{"compound": "Ce₅Zr₃O₁₆", "space_group": "C222", "method": "DFT (r2SCAN)", "bulk modulus B [GPa]": 165}
{"compound": "Zn₃PI₂Br", "space_group": "Pm", "method": "r2SCAN+rVV10", "magnetic moment [Bohr magnetons per atom]": 0.00}
{"compound": "La₃BeScS₇", "space_group": "P6₃", "method": "hybrid DFT (HSE06)", "theoretical minimum vertical gap between the valence and conduction bands [eV]": 1.99, "theoretical band gap in the presence of spin-orbit coupling [eV]": 1.92}
{"compound": "BeCdGe₂P₄", "space_group": "I4̄", "method": "DFT (r2SCAN)", "cell volume per atom [Å^3/atom]": 19.9}